Computed values

crystal  symmetry  theory  remark  result
BaNiZn  No. 187  SG4  -  lowest optical phonon at the zone centre (negative if imaginary) 93.20 cm⁻¹
Ni2CuIn  No. 123  SCAN  doubtful  mean Fermi velocity 4.068 10⁵ m/s